r²SCAN+rVV10 gives the etch step (*GeCl)(*Si)2SiCl + Cl2(g) → (*Si)2SiCl2 + *GeCl2 (Cl2 breaking the Si-Ge dimer bond) on dimerized Si0.5Ge0.5(100)-(2×1) with all dimer atoms singly capped by chlorine (1.22 nm² surface cell, reaction at Si breaking its 2.47 Å bond, initial-state bond distances 2.05 Å (Cl), 2.34 Å (Si), 2.36 Å (Si) and 2.47 Å (Ge)) (remark: one random arrangement of the alloy) a change in the cell's outward dipole (with the products adsorbed, from the surface before the step) of 0.01 e Å.
r²SCAN+rVV10 predicts that the etch step (*Ge)SiF3 + H2O(g) → *GeH + SiF3(OH)(g) (H2O breaking the last Si-Ge back bond) on Ge(111), with one H on each top Ge atom (1.25 nm² cell) has a change in the cell's outward dipole (at the transition state, from the surface before the step) of 0.44 e Å, a Hirshfeld charge of the reacting Ge atom (at the transition state) of -0.07 e, a Hirshfeld charge of the reacting Si atom (at the transition state) of 0.60 e, a Hirshfeld charge of the reacting O atom (at the transition state) of -0.14 e, a Hirshfeld charge of the reacting H atom (at the transition state) of 0.08 e and a change in the cell's outward dipole (after the step, with any gaseous product gone, from the surface before the step) of 0.27 e Å.
r²SCAN+rVV10 predicts that the reaction NH3(g) + Cl* → NH2* + HCl(g) (exchange with a surface group; the molecule's H atom bonds to the surface group's Cl atom, and the rest of the molecule stays on the surface) at a surface Al atom on otherwise clean AlN(10-10) (a neighbouring N bears H, 1.23 nm² cell) has a change in the cell's outward dipole (at the transition state, from the surface before the step) of 0.51 e Å and a change in the cell's outward dipole (after the step, with any gaseous product gone, from the surface before the step) of 0.36 e Å.
r²SCAN+rVV10 predicts that the etch step (*Si)(*SiH)SiH2 → the surface without it + SiH2(g) (SiH2 leaving; once the site has reacted with 1 H2) on H-covered Si(110) with one adatom bound to each topmost Si (in-plane cell area of 1.25 nm²) has a change in the cell's outward dipole (after the step, with any gaseous product gone, from the surface before the step) of 0.01 e Å.